Simulation summary

Compound, Symmetry, System, Method, Result
TiNiAl2, #26, (100)-plane biaxial strain: +3%, PBE, DOS near EF (about ±0.2 eV) 0.830 states/eV per atom; strain energy 15.30 meV per atom; average of the two in-plane principal stresses (tension taken as positive) 5.345 GPa
MgVHg6, #187, -, r²SCAN, DOS near EF (about ±0.2 eV) 0.586 states/eV per atom; DOS spin polarization near EF 43.66 %; maximum site-projected spin moment 2.899 Bohr magnetons